Calculated properties

Cr₃AlO₄Cl₄ in Amm2, free-standing 2D crystal, 1 layer thick
functional: r²SCAN
remark: doubtful
ionisation energy: 6.47 eV

YSc₄N₅(100) in C2/m, 9.4 Å thick film
functional: GGA-PBE
ionisation energy: 3.77 eV

Cd₂HgSTe₂(010) in Imm2, 6.7 Å thick film
functional: SCAN
ionisation energy: 5.32 eV

orthorhombic AgAlO₂(010), 10.3 Å thick film
functional: RPBE
ionisation energy: 5.69 eV

As₃SbSe₃Te₃, free-standing 2D crystal
functional: revPBE
remark: doubtful
ionisation energy: 5.24 eV

BiSbTe₃, free-standing 2D crystal
functional: PW91
ionisation energy: 4.96 eV

1T-HfSe2 in P-3m1, sheet, 2 layers
functional: PBE+rVV10L
ionisation energy: 5.46 eV

Sn₂S₃Se in C2/m, free-standing 2D crystal, 1 layer thick
functional: HSE06@PBE
ionisation energy: 6.69 eV

Al₂S₃(101̄0) in R3̄c, 7.0 Å thick film
functional: DFT-LDA
ionisation energy: 6.15 eV

Na₂LiRh₃O₆(010) in C2/m, 14.1 Å thick film
functional: revPBE
ionisation energy: 3.21 eV

GeSi5 in I-4m2, (100) surface, 7.8 Å film, hydrogen-capped
functional: RPBE
ionisation energy: 4.69 eV

ZrTiO₄(100) in Pmn2₁, 3.9 Å thick film
functional: GGA-PBEsol
ionisation energy: 7.61 eV

corundum-type In₂O₃(0001), 7.3 Å thick film
functional: HSE06@PBE
ionisation energy: 7.90 eV
measured: In2O3 (Ia-3): ionisation energy = 8.15 eV

WSSe in R3m, sheet, 1 layer
functional: PBE+D3(BJ)
remark: doubtful
ionisation energy: 5.02 eV

α-PbO2-type GeO₂(100), 8.8 Å thick film
functional: rSCAN
ionisation energy: 8.84 eV

SnPbGe₂(112̄0) in R3m, 4.5 Å thick film
functional: DFT-LDA
ionisation energy: 4.57 eV

LiCl, (101̄0)-oriented film, ≈14 Å thick, Cl → Br substitution at the outermost Cl sites
functional: GGA-PBE
ionisation energy: 6.82 eV

orthorhombic MgGeN₂(100), 11.0 Å thick film
functional: AM05
ionisation energy: 4.59 eV

In₄Se₃S in Cm, free-standing 2D crystal, N = 2 layers
functional: PBE+D3(BJ)
remark: doubtful
ionisation energy: 5.67 eV

SnGeSb₄Te₈ in C2/m, free-standing 2D crystal, 1 layer thick
functional: HSEsol
ionisation energy: 5.05 eV

ZrSSe in P3m1, free-standing 2D crystal, N = 2 layers
functional: HSE06@PBE
remark: doubtful
ionisation energy: 6.14 eV

Cd₂SeTe(112̄0) in P3m1, 4.4 Å thick film
functional: GGA-PBE
ionisation energy: 5.67 eV

Ga2AlP2Sb in P3m1, (11-20) surface, 4.1 Å film
functional: GGA-PBE
ionisation energy: 5.40 eV

Mg₅Zn₂O₇(001) in C2/m, 13.2 Å thick film
functional: HSE06@PBE
ionisation energy: 5.92 eV